Computed values

Ti7NiSi8 (space group Cm) | GGA-PBEsol | ΔHf: -0.72 eV per atom
monoclinic Bi4S3Te3 (space group C2/m) | PBE+D3(BJ) | ΔHf: -0.30 eV per atom
monoclinic InGaAsSb (space group Pm) | SCAN (remark: doubtful: it includes the strain energy of another functional's geometry) | ΔHf: -0.22 eV per atom
trigonal GaAlAs2 (space group P3m1), P3m1 ordering, 33% unlike pairs | MACE-MPA-0 (machine-learned potential) | ΔHf: -0.42 eV per atom
SnSiC2 (space group P3m1), P3m1 order with 12% unlike pairs | r²SCAN (remark: doubtful: it includes the strain energy of another functional's geometry) | ΔHf: 0.36 eV per atom
orthorhombic CSi7 (space group Amm2) | r²SCAN | ΔHf: 0.21 eV per atom
tetragonal Mg2SnPI3 (space group P4/mmm) | SevenNet-l3i5 (machine-learned potential) | ΔHf: -0.59 eV per atom
BaSrPb2O6 (space group Fm-3m) | WC | ΔHf: -1.72 eV per atom
Pt2Bi (space group P4/nmm) | GGA-PBE | ΔHf: -0.12 eV per atom
MoVB2 (space group I41md) | SevenNet-0 (machine-learned potential) | ΔHf: -0.71 eV per atom
cubic K2PtI6 (space group Fm-3m) | r²SCAN | ΔHf: -1.03 eV per atom
orthorhombic NiMoO3F2 (space group Cmcm) | PBE+U | ΔHf: -2.13 eV per atom
tetragonal Zn4SSe3 (space group P4/mmm) | SevenNet-l3i5 (machine-learned potential) | ΔHf: -0.42 eV per atom
orthorhombic PbZn4Se5 (space group Imm2) | MACE-MPA-0 (machine-learned potential) | ΔHf: -0.62 eV per atom
tetragonal Pb3Cd3S2Se4 (space group P4mm) | PET-OMat-S (machine-learned potential) | ΔHf: -0.48 eV per atom
rhombohedral HfNb3O8 (space group R-3m) | r²SCAN (remark: doubtful: it includes the strain energy of another functional's geometry) | ΔHf: -2.82 eV per atom
orthorhombic SnGeSi4 (space group C222) | PET-MAD-S 1.6 (machine-learned potential) | ΔHf: 0.09 eV per atom
rhombohedral Sc2As2Te3 (space group R-3m) | PBE+D3(BJ) | ΔHf: -0.11 eV per atom
trigonal Ti2ZrS5Se (space group P3m1) | PET-MAD-S 1.6 (machine-learned potential) (remark: doubtful: it includes the strain energy of another functional's geometry) | ΔHf: -1.55 eV per atom
monoclinic Al2GeSiO7 (space group Cm) | r²SCAN | ΔHf: -2.77 eV per atom
trigonal PbSbAsO6 (space group P312) | GGA-PBE | ΔHf: -1.35 eV per atom
tetragonal PbCd4S5 (space group I4/mmm) | PET-MAD-S 1.6 (machine-learned potential) | ΔHf: -0.71 eV per atom
rhombohedral Ga7P5As2 (space group R3m) | SevenNet-0 (machine-learned potential) | ΔHf: -0.40 eV per atom
Mg2Cd3Hg3Te8 (space group P222) | GGA-PBE | ΔHf: -0.44 eV per atom
trigonal Hf5NbC2N4 (space group P-3m1) | MACE-MPA-0 (machine-learned potential) | ΔHf: -1.48 eV per atom
monoclinic In2GaAl2Sb5 (space group Cm) | SCAN (remark: doubtful: it includes the strain energy of another functional's geometry) | ΔHf: -0.18 eV per atom
hexagonal AlBN2 (space group P-6m2) | vdW-DF | ΔHf: -0.70 eV per atom
Ga2AlAs3 (space group P3m1) | PET-MAD-S 1.6+D3(BJ) (machine-learned potential) | ΔHf: -0.49 eV per atom
tetragonal TiCo2Ni (space group P4/mmm) | MACE-MPA-0 (machine-learned potential) | ΔHf: -0.36 eV per atom
orthorhombic CoPtGeSi (space group Pmn21) | GGA-PBEsol | ΔHf: -0.54 eV per atom
orthorhombic Sr2VAlO5 (space group Ima2) | PBE+U | ΔHf: -3.14 eV per atom
hexagonal MnNi3 (space group P-6m2) | GGA-PBEsol (remark: doubtful) | ΔHf: 0.02 eV per atom